r²SCAN+rVV10 predicts that Ga2Hg5Te8 (I-4m2) has an atomic volume of 33.1 A^3/atom.
DFT-r2SCAN predicts that BeCdSn2As4 (I-4) has an atomic volume of 25.1 A^3/atom.
DFT-r2SCAN predicts that MoO4Tm (I4_1/amd) has an atomic volume of 13.7 A^3/atom.
DFT-PBEsol predicts that Mg3In2S6 (C2/m) has an atomic volume of 19.9 A^3/atom.
r²SCAN+rVV10 predicts that gamma-N3Nb4 has an atomic volume of 11.8 A^3/atom.
r²SCAN+U gives Mg5Na2O14Si4 (P-1) an atomic volume of 11.5 A^3/atom.
r²SCANh gives MgZn4O5 (Cmc21) an atomic volume of 11.7 A^3/atom.
DFT-r2SCAN gives MgCdS2 (P-4m2) an atomic volume of 24.0 A^3/atom.
r²SCAN+rVV10 gives SSb3Sc4 (Cmmm) an atomic volume of 23.3 A^3/atom.
DFT-r2SCAN predicts that Y3CuSiSe7 (P63) has an atomic volume of 23.1 A^3/atom.
DFT-r2SCAN predicts that LiAlSe2 (Pna21) has an atomic volume of 23.3 A^3/atom.
DFT-HSE06 predicts that Cd4HgTe5 (R3m) has an atomic volume of 35.4 A^3/atom.